Compound  System  Method  Remark  Electron-impact TICS at 70 eV [Å²]  Electron-impact TICS at 100 eV [Å²]  Electron-impact TICS at 200 eV [Å²]  Electron-impact TICS at 500 eV [Å²]  Electron-impact TICS at 1000 eV [Å²]
gaseous SiHMeCl  name: chlorohydrido(methyl)silicon  binary-encounter-Bethe (BEB) theory on G0W0 levels//ωB97X-D3(BJ)  not checked against measurements  10.5  9.92  7.50  4.23  2.52
gaseous ZnEt(iPr)  name: ethyl(isopropyl)zinc  binary-encounter-Bethe (BEB) theory on G0W0 levels//ωB97X-D3(BJ)  not checked against measurements  18.4  18.0  14.6  8.94  5.56
gaseous NbPhF4  name: tetrafluoro(phenyl)niobium  binary-encounter-Bethe (BEB) theory on G0W0 levels//ωB97X-D3(BJ)  not checked against measurements  21.4  21.6  18.3  11.3  7.03
gaseous AlMe2(iPr-amd)  name: (N,N'-diisopropylacetamidinato)dimethylaluminium  binary-encounter-Bethe (BEB) theory on G0W0 levels//ωB97X-D3(BJ)  not checked against measurements  36.9  35.6  27.9  16.2  9.77